Calculated properties

We ran r2SCAN+rVV10 on interstitial Au in zinc-blende InSb (F-43m) and found that its Bader charge on Au for defect charge state q = +1 is -0.48 e.